First-principles data

We ran LAK on r2SCAN geometries on AlN (P63mc) with Sb on 2.78% of the N sites (1.3×10²¹ cm⁻³) (periodic array of neutral dopants, at the undoped r2SCAN lattice, no spin-orbit coupling) (remark: not checked against measurements) and found that its no. of free carriers per dopant (host conduction or valence band) is 0.00. When 2H-MoS2 (P63/mmc) with Cl on 2.08% of the S sites (7.7×10²⁰ cm⁻³) (bulk layered crystal, periodic array of neutral dopants, at the undoped r2SCAN+rVV10 lattice, site symmetry m, no spin-orbit coupling) is calculated with TASK on r2SCAN+rVV10 geometries (remark: not checked against measurements; another form is close in energy, and other methods may prefer it; one dopant per cell can't show mixed charge states), the no. of free carriers per dopant (host conduction or valence band) is 0.00. We ran HSE06 on r2SCAN geometries on SiC (polytype 4H, P63mc) with 7.6×10²⁰ cm⁻³ of Te impurities at 1.56% occupancy of the C sublattice (periodic array of neutral dopants, site beside 4 Si (hexagonal), at the undoped r2SCAN lattice, site symmetry m, no spin-orbit coupling) (remark: not checked against measurements; another form is close in energy, and other methods may prefer it; one dopant per cell can't show mixed charge states) and found that its no. of free carriers per dopant (host conduction or valence band) is 0.00. We ran LAK on r2SCAN+rVV10 geometries on 2H-MoSe2 (P63/mmc) with S on 2.08% of the Se sites (6.7×10²⁰ cm⁻³) (bulk layered crystal, periodic array of neutral dopants, at the undoped r2SCAN+rVV10 lattice, no spin-orbit coupling) (remark: not checked against measurements) and found that its no. of free carriers per dopant (host conduction or valence band) is 0.00.